Computed values

[r2SCAN+rVV10] orthorhombic BeZnTe2 (0 1 0) surface in Pmn2_1, #31, Te termination above Zn and, on the other side, BeTe termination above BeTe: mean surface energy γ = 0.46 J m⁻², average of the principal surface stresses (mean of both faces, tension positive) = 0.2 N/m
[r2SCAN] tetragonal Ni2HoB2C (0 0 1) surface in I4/mmm, #139, HoC termination above B and, on the other side, B termination above 2 Ni: mean surface energy γ = 2.09 J m⁻², average of the principal surface stresses (mean of both faces, tension positive) = 0.8 N/m
[r2SCAN] monoclinic In2HgCu2S5 (1 0 0) surface in Cm, #8, CuS termination above InS and, on the other side, HgS termination above In: mean surface energy γ = 0.52 J m⁻², average of the principal surface stresses (mean of both faces, tension positive) = -0.1 N/m
[r2SCAN] trigonal Ga2MnMo3C2 (10-10) surface in P3m1, #156, Ga (out of Mo2Ga) termination above MoMn (out of MoMnGa) and 2 C and, on the other side, Ga (out of MoMnGa) termination above 2 Mo (out of Mo2Ga) and 2 C: mean surface energy γ = 1.63 J m⁻², average of the principal surface stresses (mean of both faces, tension positive) = 2.0 N/m
[r2SCAN] Nb4CuSi in P4/mcc, (001) surface, ending in Cu (out of CuSi) over 4 Nb and, on the other side, ending in Si (out of CuSi) over 4 Nb: mean surface energy γ = 2.55 J m⁻², average of the principal surface stresses (mean of both faces, tension positive) = 2.6 N/m
[r2SCAN] YbNi4Cd in F-43m, (100) surface, ending in 2 Ni over Yb and, on the other side, ending in Cd over 2 Ni: mean surface energy γ = 1.87 J m⁻², average of the principal surface stresses (mean of both faces, tension positive) = 0.9 N/m
[r2SCAN] triclinic AgBiFe2O8 (1 1 1) surface in P1, #1, O termination above FeO and, on the other side, O termination above O and FeO: mean surface energy γ = 0.60 J m⁻², energy of the lowest unoccupied surface state below the CBM = 0.34 eV, average of the principal surface stresses (mean of both faces, tension positive) = 0.6 N/m
[r2SCAN] Hf6CoGa2 in P-62m, (0001) surface, ending in Hf3Ga2 over Hf3Co and, on the other side, ending in Hf3Co over Hf3Ga2: mean surface energy γ = 2.01 J m⁻², average of the principal surface stresses (mean of both faces, tension positive) = 2.2 N/m